{"compound": "Ta3B2", "space_group": "#127", "method": "HSEsol", "density of states within about 0.4 eV of the Fermi energy [states/eV per atom]": 0.223}
{"compound": "Sr4HfCoO8", "space_group": "#65", "method": "PBEsol", "density of states within about 0.4 eV of the Fermi energy [states/eV per atom]": 0.306, "spin polarisation in the vicinity of the Fermi level [%]": -79.74, "max. atomic spin moment ms [μB]": 0.727}
{"compound": "VW2CN2", "space_group": "#187", "method": "r2SCAN", "density of states within about 0.4 eV of the Fermi energy [states/eV per atom]": 0.359}
{"compound": "Ir4Al3Sn3", "space_group": "#10", "method": "r2SCAN", "density of states within about 0.4 eV of the Fermi energy [states/eV per atom]": 0.280}
{"compound": "Ta4CuTe4Se4", "space_group": "#119", "system": "Ru_Ta defect, 1 in 8", "method": "HSE06", "remark": "doubtful: the cell isn't fully relaxed", "density of states within about 0.4 eV of the Fermi energy [states/eV per atom]": 0.314}
{"compound": "Sr2AgGa4Ge3", "space_group": "#21", "system": "Si_Ge defect (4-fold site), 1 in 9", "method": "SOGGA", "density of states within about 0.4 eV of the Fermi energy [states/eV per atom]": 0.303}
{"compound": "TiHf2TaSe8", "space_group": "#12", "system": "Sb_Se defect (next to 1 Hf and 2 Ta), 1 in 24", "method": "rVV10", "density of states within about 0.4 eV of the Fermi energy [states/eV per atom]": 0.385}
{"compound": "Pd2In3", "space_group": "#164", "method": "r²SCAN+SOC", "density of states within about 0.4 eV of the Fermi energy [states/eV per atom]": 0.256}
{"compound": "Rh3Ni2CuAl6", "space_group": "#12", "method": "OFR2", "density of states within about 0.4 eV of the Fermi energy [states/eV per atom]": 0.453}
{"compound": "BaMgCu2", "space_group": "#166", "system": "Pb_Mg defect, 1 in 8", "method": "HSE06", "density of states within about 0.4 eV of the Fermi energy [states/eV per atom]": 0.457}
{"compound": "In4N2PAs", "space_group": "#160", "system": "S_N defect (site 2 of 2), 1 in 8", "method": "r2SCAN", "density of states within about 0.4 eV of the Fermi energy [states/eV per atom]": 0.098}
{"compound": "TaWMo3N5", "space_group": "#156", "system": "Hf_W defect, 1 in 4", "method": "PBEsol", "density of states within about 0.4 eV of the Fermi energy [states/eV per atom]": 0.452}